Simulation summary

Calculations on tetragonal As4Si2Zr3 in #129 with r2SCAN yield a heat of formation of -0.85 eV atom⁻¹.
With r2SCAN, we obtain for monoclinic Ba6Ga12O25 in #5 a heat of formation of -2.37 eV atom⁻¹.
Calculations on cubic AgCl6Cs2Sc in #225 with r²SCAN+rVV10 yield a heat of formation of -2.17 eV atom⁻¹.
Calculations on monoclinic GaPd2Si in #4 with r2SCAN yield a heat of formation of -0.51 eV atom⁻¹.
With r²SCAN+rVV10, we obtain for monoclinic Ag2CdGeS4 in #7 a heat of formation of -0.43 eV atom⁻¹.
Calculations on monoclinic TmV31C31H in #12 with r2SCAN yield a heat of formation of -0.52 eV atom⁻¹.
Calculations on orthorhombic Ca2O5Sc2 in #62 with r2SCAN yield a heat of formation of -3.52 eV atom⁻¹.
With r²SCAN+rVV10, we obtain for monoclinic Al2CsRbTe4 in #15 a heat of formation of -0.99 eV atom⁻¹.